* Sb2SeS2 [Pnma]: r2SCAN+rVV10 heat of formation -0.2 eV atom⁻¹
* Ga8BiAs7 [F-43m]: r2SCAN heat of formation -0.4 eV atom⁻¹
* MgB4 [Pnma]: r2SCAN heat of formation -0.2 eV atom⁻¹; vs experimental value: formation enthalpy = -105.1 kJ/mol (298 K)
* YMoO3 [Pnma]: r2SCAN heat of formation -2.8 eV atom⁻¹
* LaAsS3 [Pna21]: r2SCAN heat of formation -1.3 eV atom⁻¹
* MnRu3 [P63/mmc], without spin polarization: r2SCAN heat of formation 0.1 eV atom⁻¹
* ZrTiCo [Imma]: r2SCAN heat of formation -0.2 eV atom⁻¹
* Cs3SbS3 [P213]: r2SCAN+rVV10 heat of formation -1.2 eV atom⁻¹
* SrSi7P10 [P1]: r2SCAN heat of formation -0.3 eV atom⁻¹
* YCo2B2 [I4/mmm]: r2SCAN heat of formation -0.5 eV atom⁻¹
* Fe4Co5 [I4/mmm]: r2SCAN heat of formation -0.1 eV atom⁻¹
* NbV3O8 [P2/m]: r2SCAN+U heat of formation -2.6 eV atom⁻¹
* V7W [R-3m]: r2SCAN heat of formation 0.0 eV atom⁻¹
* Ti5NbC5 [C2/m]: r2SCAN heat of formation -0.9 eV atom⁻¹
* Mn2Sn3O8 [P63mc]: HSE06 heat of formation -1.7 eV atom⁻¹
* K2NiF4-type Sr2SnO4 [I4/mmm]: HSE06 heat of formation -2.4 eV atom⁻¹
* LuRuGe [P-62m]: r2SCAN heat of formation -0.8 eV atom⁻¹
* Y5AsSe4 [Immm]: r2SCAN heat of formation -2.0 eV atom⁻¹
* spinel LiCrGeO4 [Imma]: HSE06 heat of formation -2.1 eV atom⁻¹
* Sc6Te2Se [C2/m]: r2SCAN heat of formation -1.0 eV atom⁻¹
* Fe3Pd13 [Amm2]: r2SCAN heat of formation -0.1 eV atom⁻¹
* Pd3Te8 [R-3]: r2SCAN heat of formation -0.2 eV atom⁻¹
* Y2TeSe [R3m]: r2SCAN heat of formation -1.8 eV atom⁻¹
* Ta4Ni2C [Fd-3m]: r2SCAN heat of formation -0.5 eV atom⁻¹
* Li2NiSiO4 [Pmn21]: r2SCAN+U heat of formation -2.4 eV atom⁻¹
* HfVW [Imma]: r2SCAN heat of formation -0.1 eV atom⁻¹
* MnUO4 [Imma]: r2SCAN+U heat of formation -3.0 eV atom⁻¹
* Gd3RuO7 [Cmc21]: r2SCAN heat of formation -3.0 eV atom⁻¹
* MgIn [P4/mmm]: r2SCAN heat of formation -0.1 eV atom⁻¹
* Fe7O8 [P-1]: r2SCAN+U heat of formation -1.5 eV atom⁻¹
* ZnInPSe [R3m]: r2SCAN+rVV10 heat of formation -0.6 eV atom⁻¹
* ZrTaC2 [R-3m]: r2SCAN heat of formation -0.9 eV atom⁻¹